Sr-doped polar orthorhombic Hf₀.₅Zr₀.₅O₂ (Pca2₁) with Sr on 3.12% of cation sites and charge-compensating vacancies on 1.56% of O sites, coherent with the (111) plane of the polar phase at +2% biaxial strain, in its own most stable orientation, one SQS supercell (Zr₁₆Hf₁₅SrO₆₃) / HSE06 on r2SCAN+rVV10 geometries (remark: not checked against measurements) / offset of the highest occupied level from that of the polar Pca2_1 film, aligned at the anions 0.00 eV / CBM relative to the polar Pca21 film's CBM, anion-aligned 0.00 eV
antipolar orthorhombic Pbca HfO₂ with a calcium cation fraction of 6.25% and a compensating oxygen-vacancy concentration of 3.12% of O sites, coherent with the (001) plane of the polar phase at -2% biaxial strain, in its own most stable orientation, one SQS supercell (Hf₃₀Ca₂O₆₂) / HSE06 on r2SCAN+rVV10 geometries (remark: not checked against measurements) / offset of the highest occupied level from that of the polar Pca2_1 film, aligned at the anions -0.09 eV / CBM relative to the polar Pca21 film's CBM, anion-aligned 0.02 eV
Ba-doped orthorhombic Pbcn HfO₂ with 6.25% of cation sites doped and charge-compensating O vacancies on 3.12% of O sites, coherent with the (111) plane of the polar phase at +2% biaxial strain, in its own most stable orientation, one SQS supercell (Hf₃₀Ba₂O₆₂) / HSE06 on r2SCAN+rVV10 geometries (remark: not checked against measurements) / offset of the highest occupied level from that of the polar Pca2_1 film, aligned at the anions -0.20 eV / CBM relative to the polar Pca21 film's CBM, anion-aligned 0.16 eV
antipolar orthorhombic (Pbca) ZrO2 with Lu on 6.25% of the cation sites and compensating vacancies on 1.56% of the O sites, clamped to the polar phase's (111) plane at -2% biaxial strain, in its own lowest orientation, one quasi-random Zr30Lu2O63 cell / HSE06 on r2SCAN+rVV10 geometries (remark: not checked against measurements) / offset of the highest occupied level from that of the polar Pca2_1 film, aligned at the anions -0.09 eV / CBM relative to the polar Pca21 film's CBM, anion-aligned -0.10 eV
Nd-doped tetragonal (P42/nmc) ZrO₂ with Nd on 6.25% of cation sites and compensating vacancies on 1.56% of O sites, coherent with the (111) plane of the polar phase at +2% biaxial strain, in its own most stable orientation, one SQS supercell (Zr₃₀Nd₂O₆₃) / HSE06 on r2SCAN+rVV10 geometries (remark: not checked against measurements; the tetragonal cell is distorted, and is tetragonal only on average; 4f levels left out) / offset of the highest occupied level from that of the polar Pca2_1 film, aligned at the anions -0.07 eV / CBM relative to the polar Pca21 film's CBM, anion-aligned 0.51 eV
antipolar orthorhombic (Pbca) HfO₂ doped with 6.25 cat.% Sn, coherent with the (001) plane of the polar phase at +2% biaxial strain, in its own most stable orientation, one SQS supercell (Hf₃₀Sn₂O₆₄) / HSE06 on r2SCAN+rVV10 geometries (remark: not checked against measurements) / offset of the highest occupied level from that of the polar Pca2_1 film, aligned at the anions -0.10 eV / CBM relative to the polar Pca21 film's CBM, anion-aligned -0.15 eV
polar orthorhombic Hf₀.₅Zr₀.₅O₂ (space group Pca2₁), coherent with the (011) plane of the polar phase at -1% biaxial strain, in its own most stable orientation, one SQS supercell (Hf₁₆Zr₁₆O₆₄) / HSE06 on r2SCAN+rVV10 geometries (remark: not checked against measurements) / offset of the highest occupied level from that of the polar Pca2_1 film, aligned at the anions 0.00 eV / CBM relative to the polar Pca21 film's CBM, anion-aligned 0.00 eV
monoclinic (P21/c) ZrO2 with N on 3.12% of the anion sites and compensating vacancies on 1.56% of the O sites, clamped to the polar phase's (111) plane at +2% biaxial strain, in its own lowest orientation, Zr32O61N2 cell / HSE06 on r2SCAN+rVV10 geometries (remark: not checked against measurements) / offset of the highest occupied level from that of the polar Pca2_1 film, aligned at the anions 0.01 eV / CBM relative to the polar Pca21 film's CBM, anion-aligned 0.03 eV